Calculated properties

Crystal; Symmetry; Case; Theory; net μ_spin per cell [μ_B]
Cs2Sr2PAs; P4mm, #99; point defect Si(As), with 25% silicon; DFT (PBEsol); 1